| Compound | System | Functional | Remark | Mean Al–host bond length (Al as an adatom) [Å] | Average distance from the top-layer Al atom to its bonded host neighbors [Å] |
|---|---|---|---|---|---|
| clean strained Si(001)-(2×1), ε∥ = +1.5% | reaction Al (adatom) + Si (top layer) → Al (top layer) + Si (adatom) (incorporation of an adatom), slab model with a 2.44 nm² lateral cell | r2SCAN+rVV10 | includes a change in the dimers' buckling and spins | 2.58 | 2.42 |